Simulation summary

MnTeF2 (R-3m); r²SCAN+U+rVV10; F 2p PDOS per atom integrated over occupied states 5.7; F 2p-band center vs. EF (occupied states) -6.03 eV
CuHfIn (P63mc, #186); r²SCAN; Hf 5d PDOS per atom integrated over occupied states 3.1; Hf 5d-band center vs. EF (occupied states) -2.12 eV; Cu 3d PDOS per atom integrated over occupied states 9.6; Cu 3d-band center vs. EF (occupied states) -3.46 eV; In 5s PDOS per atom integrated over occupied states 1.2; In 5s-band center vs. EF (occupied states) -6.31 eV
Ba4F19Zn6 (I23, #197); r²SCAN; Ba 5p PDOS per atom integrated over occupied states 6.0; Ba 5p-band center vs. EF (occupied states) -15.36 eV; Zn 3d PDOS per atom integrated over occupied states 10; Zn 3d-band center vs. EF (occupied states) -8.90 eV; F 2p PDOS per atom integrated over occupied states 5.7; F 2p-band center vs. EF (occupied states) -8.36 eV
La3Pd2Sn4 (C2/m); r²SCAN; La 5d PDOS per atom integrated over occupied states 2.0; La 5d-band center vs. EF (occupied states) -1.96 eV; La 4f PDOS per atom integrated over occupied states 0.2; La 4f-band center vs. EF (occupied states) -1.36 eV; Pd 4d PDOS per atom integrated over occupied states 9.3; Pd 4d-band center vs. EF (occupied states) -2.97 eV
La2MgPt3Zn4 (P-4m2); r²SCAN; Zn 3d PDOS per atom integrated over occupied states 10; Zn 3d-band center vs. EF (occupied states) -7.44 eV
Cl6CuK2Sb (P1, #1); r²SCAN+rVV10; Sb 5p PDOS per atom integrated over occupied states 2.0; Cl 3p PDOS per atom integrated over occupied states 5.6; band center ε_3p − E_VBM of occupied Cl states -3.65 eV
Ca2Rh3 (Cmce, #64); r²SCAN; Rh 4d PDOS per atom integrated over occupied states 8.5; Rh 4d-band center vs. EF (occupied states) -2.22 eV
Ba2Ag3ZnBi4 (P-4m2); r²SCAN+rVV10; Bi 6s PDOS per atom integrated over occupied states 1.9; Bi 6s-band center vs. EF (occupied states) -11.17 eV; Bi 6p PDOS per atom integrated over occupied states 4.1; Bi 6p-band center vs. EF (occupied states) -2.73 eV